First-principles data

r²SCAN+rVV10 run on a free-standing (-111) film of 4 cation layers cut from monoclinic (P21/c) HfO2, bare (remark: not checked against measurements; the k-mesh can miss a band edge) finished: ionization energy averaged over both surfaces = 6.84 eV, electron affinity χ (two-surface average) = 2.56 eV, computed energy gap (counting any surface states) = 4.28 eV
one-shot HSE06 on r²SCAN+rVV10 orbitals and geometries run on unsupported 4-cation-layer (011) slab cleaved from ferroelectric o-Hf0.5Zr0.5O2 (Pca21), c-axis polarization, alternating hafnium and zirconium planes, uncovered surfaces (remark: not checked against measurements; it may have no barrier to the lower form; only metastable; the k-mesh can miss a band edge) finished: ionization potential E_vac − E_VBM at the positively polarized surface = 6.57 eV, IP (P⁻ surface) = 7.07 eV, electron affinity E_vac − E_C on the side with positive bound polarization charge = 1.45 eV, electron affinity E_vac − E_C on the side with negative bound polarization charge = 1.95 eV, computed energy gap (counting any surface states) = 5.12 eV
HSE06 on r²SCAN+rVV10 geometries run on unsupported 6-cation-layer ZrO2 (001) slab cleaved from the tetragonal P42/nmc phase, indexed in a 3.6 × 3.6 × 5.2 Å basis, double-sided NH3 adsorption, 2 per side per 26 Å² cell (remark: this method missed its lab check; it may have no barrier to the lower form; sensitive to the arrangement of H; only metastable; the k-mesh can miss a band edge) finished: ionization energy from the bulk VBM averaged over both surfaces = 5.16 eV
r²SCAN+rVV10 run on a free-standing (110) film of 6 cation layers cut from rock salt (Fm-3m) AlN, bare (remark: not checked against measurements; the k-mesh can miss a band edge) finished: ionization energy averaged over both surfaces = 4.76 eV, electron affinity χ (two-surface average) = 3.29 eV, computed energy gap (counting any surface states) = 1.47 eV
r²SCAN+rVV10 run on 3-cation-layer brookite TiO2(001) slab in vacuum, 9.2 x 5.4 x 5.1 Å reference cell for hkl, uncovered surfaces (remark: the same calculation in HSE06 missed its lab check; it may have no barrier to the lower form; only metastable; the k-mesh can miss a band edge) finished: ionization energy from the bulk VBM averaged over both surfaces = 7.45 eV
one-shot HSE06 on r²SCAN+rVV10 orbitals and geometries run on a free-standing (11-20) film of 10 cation layers cut from wurtzite (P63mc) ZnO, at -2% biaxial strain, bare (remark: this method missed its lab check; the k-mesh can miss a band edge) finished: ionization energy from the bulk VBM averaged over both surfaces = 7.24 eV
r²SCAN+rVV10 run on free-standing (-111) slab of monoclinic (P21/c) Hf0.5Zr0.5O2 with 6 cation layers, Hf and Zr in alternate planes, bare, doped with 1 Si for Hf per 44 Å² cell, dopants in the second cation layer (remark: not checked against measurements; the k-mesh can miss a band edge) finished: ionization energy (IE) on the side nearer the dopant atoms = 6.42 eV, IE (face away from the dopants) = 6.83 eV, EA (surface nearest the dopants) = 2.69 eV, electron affinity (E_vac − E_C), far face = 3.10 eV, computed energy gap (counting any surface states) = 3.73 eV
r²SCAN+rVV10 run on free-standing (-201) nanosheet of β-Ga2O3 (C2/m) containing 10 layers of cations, 12.2 x 3.0 x 5.8 Å reference cell for hkl, uncovered surfaces (remark: the same calculation in HSE06 missed its lab check; the k-mesh can miss a band edge) finished: ionization energy from the bulk VBM averaged over both surfaces = 8.37 eV
r²SCAN+rVV10 run on free-standing (-111) slab of monoclinic (P21/c) HfO2 with 6 cation layers, bare, doped with 1 Al for Hf and 1 interstitial H per 44 Å² cell, dopants in the outermost cation layer (remark: not checked against measurements; the k-mesh can miss a band edge) finished: ionization energy (IE) on the side nearer the dopant atoms = 6.55 eV, IE (face away from the dopants) = 6.85 eV, EA (surface nearest the dopants) = 2.37 eV, electron affinity (E_vac − E_C), far face = 2.66 eV, computed energy gap (counting any surface states) = 4.19 eV
r²SCAN+rVV10 run on unsupported 6-cation-layer ZrO2 (101) slab cleaved from the tetragonal P42/nmc phase, indexed with a = 3.6 Å, b = 3.6 Å, c = 5.2 Å, clean slab, 2 Zr replaced by Gd in the middle layers, with 1 O vacancy, per 45 Å² cell (remark: not checked against measurements; the doped film is only metastable; the k-mesh can miss a band edge; 4f levels left out) finished: E_vac − E_VBM at the surface with the higher E_vac = 7.14 eV, ionisation energy on the lower-vacuum-level side = 7.09 eV, χ (face with higher E_vac) = 2.92 eV, electron affinity relative to the lower of the film's two vacuum levels = 2.87 eV, computed energy gap (counting any surface states) = 4.22 eV
one-shot HSE06 on r²SCAN+rVV10 orbitals and geometries run on unsupported 6-cation-layer HfO2 (101) slab cleaved from the tetragonal P42/nmc phase, indexed with a = 3.6 Å, b = 3.6 Å, c = 5.2 Å, clean slab, 2 Hf replaced by In in the middle layers, with 1 O vacancy, per 45 Å² cell (remark: not checked against measurements; the doped film is only metastable; the k-mesh can miss a band edge) finished: E_vac − E_VBM at the surface with the higher E_vac = 7.90 eV, ionisation energy on the lower-vacuum-level side = 7.23 eV, χ (face with higher E_vac) = 3.17 eV, electron affinity relative to the lower of the film's two vacuum levels = 2.50 eV, computed energy gap (counting any surface states) = 4.73 eV
r²SCAN+rVV10 run on unsupported 3-cation-layer slab model of the (100) surface of cubic fluorite CeO2 (Fm-3m), no adsorbates (remark: not checked against measurements; the k-mesh can miss a band edge) finished: ionization energy averaged over both surfaces = 7.07 eV, electron affinity χ (two-surface average) = 5.17 eV, computed energy gap (counting any surface states) = 1.90 eV